hexagonal ScYN2 [P-6m2], under an applied pressure of 5 GPa
functional: HSE06+D3(BJ)
theoretical lowest direct bandgap: 1.841 eV